Simulation summary

α-cristobalite SiO2(101) with an F coverage of 4.9 nm⁻², ligand transfer F* + B(OCH3)3 → OCH3* + BF(OCH3)2, which hands OCH3 to a top Si atom (originally bonded to 3 O and 1 F), periodic surface cell, 1.63 nm² in area; HSE06-D3(BJ)//r2SCAN+rVV10 (remark: r2SCAN+rVV10 missed its lab check on barriers); activation barrier (from the adsorbed state) 0.85 eV; transition-state energy (relative to the separated reactants) 0.47 eV; reverse barrier (from the adsorbed products) 0.78 eV; overall barrier (largest rise from any state to a later one, desorption included) 0.85 eV
Ge(110) with a monolayer of F (one on each outermost Ge atom), etch step (*Ge)(*GeF)2GeF + H2O(g) → (*Ge)(*GeF)GeF(OH) + *GeHF (H2O breaking the Ge-Ge chain bond), simulation box with 1.36 nm² in-plane area; HSE06-D3(BJ)//r2SCAN+rVV10 (remark: r2SCAN+rVV10 missed its lab check on barriers); activation barrier (from the adsorbed state) 1.90 eV; transition-state energy (relative to the separated reactants) 1.42 eV; reverse barrier 0.77 eV
unmodified (-111) face of monoclinic-phase ZrO2, ligand transfer O* + COCl2 → O-COCl* + Cl*, which hands Cl to a top Zr atom (originally bonded to 6 O), periodic surface cell, 1.33 nm² in area; RPBE//r2SCAN+rVV10 (remark: not checked against measurements; a lower path may exist); activation barrier (from the adsorbed state) 0.23 eV; transition-state energy (relative to the separated reactants) 0.43 eV; reverse barrier 1.85 eV; overall barrier (largest rise from any state to a later one) 0.43 eV
β-Si3N4(0001) with 6.0 Cl and 6.0 NH per nm², etch step (*N)2(*NH)SiCl + HF(g) + H2O(g) → (*N)2SiClF + *NH2 + H2O(g) (HF breaking the Si-N back bond (to *NH), with H2O as the proton's relay), 1.50 nm² cell; r2SCAN+rVV10 (remark: this method missed its lab check on barriers; a lower path may exist; the path runs on past a lower adduct); activation barrier (from the adsorbed state) 2.14 eV; transition-state energy (relative to the separated reactants) 1.39 eV; reverse barrier (from an intermediate) 1.18 eV
clean (100) surface of TiN, etch step O2(g) → 2 O (each on 1 Ti) (O2 breaking its O-O bond), periodic surface cell, 1.16 nm² in area; RPBE//r2SCAN+rVV10 (remark: not checked against measurements); activation barrier (from the adsorbed state) 0.18 eV; transition-state energy (relative to the separated reactants) -2.23 eV; reverse barrier 3.16 eV
amorphous InGaZnO4, reaction Ga-O + CH3OH → Ga-OCH3 + H-O of one molecule with one Ga-O bond, at one 1.84 Å bond picked for a low transition state, with the attacked Ga bonded to 4 O, and the leaving O to 3 Ga at angles of 114° and 152° to the bond; rev-vdW-DF2 on r2SCAN+rVV10 geometries (remark: barely checked against measurements; a learned potential made the glass; other bonds change too; probably about 0.2 eV too low, to judge by coupled cluster on molecules; the search is unsure in glasses with a metal; includes the molecule's move from another atom, where it may react more easily; the attacked bond doesn't fully break; a higher saddle may lie on the way); activation barrier (from the molecule's lowest state beside the bond) 0.47 eV
Si(001)-(2×1):H surface, apart from the reacting sites, reaction SiH2I2(g) → SiH2I* + I* (dissociative adsorption) at neighbouring atoms of two dimers in one row (bare Si and bare Si), slab model with a 2.36 nm² lateral cell; RPBE//r2SCAN+rVV10 (remark: r2SCAN+rVV10 missed its lab check on barriers; a barrierless path may exist); activation barrier (from the adsorbed state) 0.08 eV; transition-state energy (relative to the separated reactants) 0.22 eV; reverse barrier 2.10 eV; overall barrier (largest rise from any state to a later one) 0.22 eV
amorphous-phase GeS2, reaction Ge-S + HBr → Ge-Br + H-S of one molecule with one Ge-S bond, at the bond site of the lowest-energy saddle point identified; rev-vdW-DF2 on r2SCAN+rVV10 geometries (remark: barely checked against measurements; a learned potential made the glass; probably about 0.2 eV too low, to judge by coupled cluster on molecules; the molecule may have easier ways to react); activation barrier (from the molecule's lowest state beside the bond) 0.03 eV
hydroxylated anatase TiO2(001), with 4.7 terminal OH per nm², reaction O-H* + ZrCp(NMe2)3 → O-Zr(C5H5)(NMe2)2* + HNMe2 (first ligand exchange), 1.28 nm² cell; r2SCAN+rVV10 (remark: this method missed its lab check on barriers; no saddle was found; the barrier from the intact adsorbed state is unknown); activation barrier (from the start of the path) 0.00 eV; overall barrier (largest rise from any state to a later one, desorption included) 0.31 eV
pristine GaP(110), reaction GeH4(g) → GeH3* + H* (dissociative adsorption; GeH3 goes to the Ga atom and H to the P atom) at two bonded surface atoms (bare Ga and bare P), simulation box cross-sectional area: 1.25 nm2; r2SCAN+rVV10 (remark: this method missed its lab check on barriers); activation barrier (from the adsorbed state) 1.21 eV; transition-state energy (relative to the separated reactants) 0.81 eV; reverse barrier 0.99 eV; overall barrier (largest rise from any state to a later one) 1.21 eV
hydroxylated wurtzite ZnO (10-10) with terminal OH, bridging OH and H2O densities of 3.0, 3.0 and 3.0 nm⁻² respectively, reaction O-H* + SiH2Cl2 → O-SiH2Cl* + HCl (first ligand exchange), slab model with a 1.34 nm² lateral cell; r2SCAN+rVV10 (remark: this method missed its lab check on barriers; a higher saddle may lie on the way); activation barrier (from the adsorbed state) 0.87 eV; transition-state energy (relative to the separated reactants) -0.23 eV; reverse barrier (from an intermediate) 1.04 eV; overall barrier (largest rise from any state to a later one, desorption included) 0.87 eV
uncovered (010) surface of beta-phase Ga2O3, etch step SOCl2(g) → Cl (on 2 Ga) + SOCl (on 1 Ga and 1 O) (SOCl2 breaking its S-Cl bond), simulation box with 1.37 nm² in-plane area; HSE06-D3(BJ)//r2SCAN+rVV10 (remark: not checked against measurements; the surface is metastable, as it has a lower form); activation barrier (from the adsorbed state) 0.06 eV; transition-state energy (relative to the separated reactants) -1.16 eV; reverse barrier 2.10 eV
bixbyite-structure In2O3(111) fluorinated to 3.4 F per nm², ligand transfer F* + Al(CH3)3 → CH3* + AlF(CH3)2, which hands CH3 to a top In atom (originally bonded to 3 O and 3 F; already with 2 CH3 in place of as many F; already 2.7 Å from its original site), periodic surface cell, 1.78 nm² in area; HSE06-D3(BJ)//r2SCAN+rVV10 (remark: r2SCAN+rVV10 missed its lab check on barriers; a higher saddle may lie on the way; the reagent may bind far more strongly at the surface's O); activation barrier (from the adsorbed state) 0.88 eV
bare rutile SnO2(110), reaction Hf(NMe2)4 → Hf(NMe2)3* + NMe2* (dissociative adsorption), slab model with a 1.29 nm² lateral cell; HSE06-D3(BJ)//r2SCAN+rVV10 (remark: r2SCAN+rVV10 missed its lab check on barriers; a higher saddle may lie on the way; an electron probably moves on adsorption; charge probably enters the slab's conduction band, so it's sensitive to the k-mesh and method; its electronic state is in doubt; sensitive to the slab's thickness; the saddle covers only a later part of the step; the surface has already gained unpaired spins); activation barrier (from the adsorbed state) 0.97 eV
β-ZrF4(100) with one added ZrF4 unit, ligand transfer F* + SiCl4 → Cl* + SiFCl3, which hands Cl to the added Zr atom (originally bonded to 6 F; already with 2 Cl in place of as many F), periodic surface cell, 1.54 nm² in area; RPBE//r2SCAN+rVV10 (remark: r2SCAN+rVV10 missed its lab check on barriers); activation barrier (from the adsorbed state) 1.15 eV; transition-state energy (relative to the separated reactants) 1.92 eV; reverse barrier (from the adsorbed products) 0.59 eV
hydrogenated amorphous silicon carbide (SiC:H) with 42% H (modelled as Si40C44H60), reaction Si-CH3 + HBr → Si-Br + CH4 of one molecule with one Si-CH3 bond, at the bond with the lowest transition state found; PBE0-D3(BJ) on r2SCAN+rVV10 geometries (remark: barely checked against measurements; the glass is a bond-switching model; probably about 0.2 eV too low, to judge by coupled cluster on molecules; a higher saddle may lie on the way); activation barrier (from the molecule's lowest state beside the bond) 0.74 eV